crystal & symmetry & system & method & remark & result \\
\hline
Hf2PtGe2 & C2/m & (010) surface, 6.1 Å film & r2SCAN & - & WF 4.5 eV \\
In2GaAlS6 & C2/c & (010) surface, 7.8 Å film & HSE06 & - & theoretical min. direct gap 1.972 eV \\
cubic Laves phase TiCo$_2$ & - & Ag substituting for Co, site fraction 1/16 & SOGGA11 & - & density of states N(E) averaged over approximately E$_F$ ± 0.4 eV 1.602 states/eV per atom \\
M-yttrium niobate & - & Li substituting for Nb, site fraction 1/8 & r2SCAN+D3(BJ) & - & M$_{tot}$ per cell 4 μ_B; largest local spin magnetic moment μ$_{spin}$ 0.780 μ_B \\
Hf$_3$CuGa$_3$ & #12 & Zr substituting for Hf (9-fold site), site fraction 1/18 & r2SCAN & - & density of states N(E) averaged over approximately E$_F$ ± 0.4 eV 0.528 states/eV per atom \\
YbRu$_2$Ge$_2$ & #139 & - & PBEsol & doubtful & density of states N(E) averaged over approximately E$_F$ ± 0.4 eV 3.159 states/eV per atom \\
Cd3ZnSe4 & Pmm2 & Al substituting for Zn, 1 in 4 & LDA & - & theoretical largest gap near E$_F$ 0.345 eV; theoretical HOMO-LUMO energy gap ΔE$_{HL}$ 0.000 eV \\
TaNbGe4 & C2/m & (110) surface, 9.4 Å film & r2SCAN+SOC & - & WF 4.8 eV \\
BaMgAg$_2$In & #119 & (100) slab, 6.8 Å thick layer & LDA & doubtful: it includes the strain energy of another functional's geometry & surface energy 0.8 J/m^2 \\
YScTl$_2$Te$_4$ & #10 & - & r2SCAN & - & theoretical largest gap near E$_F$ 0.506 eV; theoretical HOMO-LUMO energy gap ΔE$_{HL}$ 0.506 eV \\
ScPd2AgGa2 & P-3m1 & neutral Pd vacancy, 36-atom cell, from the pure elements & HSE06 & doubtful: it includes the strain energy of another functional's geometry & ΔE$_f$ 2.0 eV \\
CdIn$_4$As$_4$Se & #160 & (11$\bar{2}$0) slab, 4.3 Å thick layer & PBEsol & - & electron affinity (EA) 3.7 eV \\